DFT results

According to PBEsol ΔSCF on r2SCAN+rVV10 geometries, a surface Rh atom (bonded to 9 Rh, and to S of the adsorbate; 0.1 Å above the adsorbate-free surface's top heavy atom) beside intact adsorbed COS on clean Rh(111) surface (adsorbed at a surface density of 1.01 × 10¹⁴ per cm²) (remark: its lab check passed, but had no case like this; at best metastable, as a reacted form is lower) has a core-level Rh 3d5/2 binding energy (from the Fermi level, calibrated to one measured line) of 307.02 eV and a core-level Rh 3d5/2 binding-energy shift (relative to the substrate's own line) of -0.20 eV.